Calculated properties

Compound; Symmetry; System; Theory; Remark; Result
Hf-Zr-Ru compound HfZr2Ru3; P4/mmm; -; optB88-vdW; -; electronic density of states near the Fermi level (within about 0.2 eV) 0.309 states/eV per atom
magnesium scandium gold boride Mg2Sc2Au4B; I4/mmm; -; GGA-PBEsol; -; electronic density of states near the Fermi level (within about 0.2 eV) 0.560 states/eV per atom
La-Y-Pd compound LaYPd2; P4/mmm; -; HSE; -; "electronic density of states near the Fermi level (within about 0.2 eV) 0.622 states/eV per atom; Fermi-surface average of vF 6.118 10⁵ m/s"
copper silicide Cu2Si; P-62m; -; GGA-PBEsol; -; "electronic density of states near the Fermi level (within about 0.2 eV) 0.214 states/eV per atom; G_Hill 35.58 GPa; modulus of elasticity (Hill average) 99.13 GPa; elastic stiffness coefficient c11 253.4 GPa; elastic stiffness coefficient c12 138.3 GPa; elastic stiffness coefficient c13 101.3 GPa"
Au-Al compound Au5Al; P-62m; -; HSE12s; -; electronic density of states near the Fermi level (within about 0.2 eV) 0.245 states/eV per atom
In2NAs; P-4m2; -0.8% biaxial strain in the (001) plane; PBEsol+SOC; -; "electronic density of states near the Fermi level (within about 0.2 eV) 0.197 states/eV per atom; Fermi-surface average of vF 2.835 10⁵ m/s"
iron chromium sulfide FeCr2S4; C2/m; -2.4% biaxial (001) strain at constant perpendicular cell length; r²SCAN; -; "electronic density of states near the Fermi level (within about 0.2 eV) 0.523 states/eV per atom; total energy per atom referenced to zero strain 15.32 meV per atom; average in-plane stress (σxx + σyy)/2 (tensile > 0) -8.093 GPa"
scandium nitride Sc2N; R-3m; -; r²SCAN; -; "electronic density of states near the Fermi level (within about 0.2 eV) 0.668 states/eV per atom; Fermi-surface average of vF 2.992 10⁵ m/s; isotropically averaged Drude plasma energy 3.545 eV; intraband plasma frequency ωp (E ∥ ab) 4.098 eV; Drude ħω_p (c-axis component) 2.029 eV; ⟨ρλ⟩ (orientational average) 12.93 10⁻¹⁶ Ω m²"
AlGeSi6; R3; -; r²SCAN; -; electronic density of states near the Fermi level (within about 0.2 eV) 0.212 states/eV per atom
titanium ruthenium molybdenum nitride Ti2RuMoN2; Imm2; -; r²SCAN; -; "electronic density of states near the Fermi level (within about 0.2 eV) 0.352 states/eV per atom; isotropically averaged Drude plasma energy 3.290 eV; ⟨ρλ⟩ (orientational average) 17.77 10⁻¹⁶ Ω m²"
Sn2Ge3C; Imm2; -; AM05; -; electronic density of states near the Fermi level (within about 0.2 eV) 0.125 states/eV per atom
indium lead sulfide In4PbS3; I4/mmm; -; GGA-PBEsol; -; "electronic density of states near the Fermi level (within about 0.2 eV) 0.265 states/eV per atom; G_Hill 24.02 GPa; modulus of elasticity (Hill average) 63.45 GPa; elastic stiffness coefficient c11 107.8 GPa; elastic stiffness coefficient c12 30.11 GPa; elastic stiffness coefficient c13 31.51 GPa"
titanium copper carbide Ti2CuC; P63/mmc; -; r2SCAN+SOC; -; electronic density of states near the Fermi level (within about 0.2 eV) 0.901 states/eV per atom
Ba-Mg-Ga compound BaMgGa; P4/nmm; fixed BaMgSi cell; r²SCAN; -; "electronic density of states near the Fermi level (within about 0.2 eV) 0.681 states/eV per atom; isotropically averaged Drude plasma energy 3.244 eV; intraband plasma frequency ωp (E ∥ ab) 3.920 eV; Drude ħω_p (c-axis component) 0.911 eV; ⟨ρλ⟩ (orientational average) 18.92 10⁻¹⁶ Ω m²; product of resistivity and electron mean free path in the ab plane 13.22 10⁻¹⁶ Ω m²"
TaPd3; Pmmn; -; r²SCAN; -; electronic density of states near the Fermi level (within about 0.2 eV) 0.493 states/eV per atom
Au-Pb-Bi compound AuPbBi; P3m1; -; r²SCAN; doubtful: it relaxed to a cell whose proportions differ from the given one's by over 8%; "electronic density of states near the Fermi level (within about 0.2 eV) 0.342 states/eV per atom; Fermi-surface average of vF 7.684 10⁵ m/s"
Mn-Tl-Al compound Mn4TlAl; Cmmm; -; r2SCAN+rVV10; -; electronic density of states near the Fermi level (within about 0.2 eV) 0.908 states/eV per atom
CrB-type MoB; -; +1% isotropic strain within the (010) plane; LAK; -; "electronic density of states near the Fermi level (within about 0.2 eV) 0.423 states/eV per atom; Fermi-surface average of vF 5.995 10⁵ m/s; total energy per atom referenced to zero strain 3.361 meV per atom; average in-plane stress (σxx + σyy)/2 (tensile > 0) 5.226 GPa"
molybdenum aluminum boride MoAlB4; P6/mmm; -; MS-PBEl; -; electronic density of states near the Fermi level (within about 0.2 eV) 0.382 states/eV per atom
Sc-Pb compound ScPb; Cmcm; -; HSE; -; "electronic density of states near the Fermi level (within about 0.2 eV) 0.442 states/eV per atom; Fermi-surface average of vF 5.482 10⁵ m/s"
PdCu2In; P4/mmm; -; SCAN; -; "electronic density of states near the Fermi level (within about 0.2 eV) 0.369 states/eV per atom; Fermi-surface average of vF 7.584 10⁵ m/s"
calcium yttrium boride CaYB4; P6/mmm; fixed CaScB4 cell; HSEsol+SOC; -; electronic density of states near the Fermi level (within about 0.2 eV) 0.176 states/eV per atom
Ni-Pd compound NiPd5; P-62m; -; HSE; -; "electronic density of states near the Fermi level (within about 0.2 eV) 0.597 states/eV per atom; DOS spin polarization near EF -66.43 %; maximum local spin moment 1.270 Bohr magnetons"
hafnium silicide Hf2Si; I4/mcm; [110] axis strained uniaxially by +1%; TM; -; "electronic density of states near the Fermi level (within about 0.2 eV) 0.380 states/eV per atom; total energy per atom referenced to zero strain 1.359 meV per atom; uniaxial stress (tension positive) 2.476 GPa"
Nb-Cu compound Nb2Cu; Fmmm; -; optB88-vdW; -; "electronic density of states near the Fermi level (within about 0.2 eV) 0.657 states/eV per atom; Fermi-surface average of vF 4.964 10⁵ m/s"
BAl2P3; Immm; -; rev-vdW-DF2; -; electronic density of states near the Fermi level (within about 0.2 eV) 0.359 states/eV per atom
Zr-Pd-Au compound ZrPd3Au2; Cmmm; +1% isotropic strain within the (001) plane; LAK; -; electronic density of states near the Fermi level (within about 0.2 eV) 0.317 states/eV per atom
vanadium copper silicide V2CuSi; P4/mmm; fixed V2CuAl cell; HSE; -; electronic density of states near the Fermi level (within about 0.2 eV) 0.301 states/eV per atom
VCu; Pmma; -; HSE; -; "electronic density of states near the Fermi level (within about 0.2 eV) 0.511 states/eV per atom; Fermi-surface average of vF 3.863 10⁵ m/s"
Rh2CuGe; Fm-3m; -; HSEsol; -; "electronic density of states near the Fermi level (within about 0.2 eV) 0.260 states/eV per atom; Fermi-surface average of vF 8.109 10⁵ m/s"
titanium vanadium germanide TiVGe; Pmmn; -; optB88-vdW; -; electronic density of states near the Fermi level (within about 0.2 eV) 0.559 states/eV per atom
tantalum gallium phosphide TaGaP; P4/nmm; fixed TaSiP cell; GGA-PBEsol; -; electronic density of states near the Fermi level (within about 0.2 eV) 0.354 states/eV per atom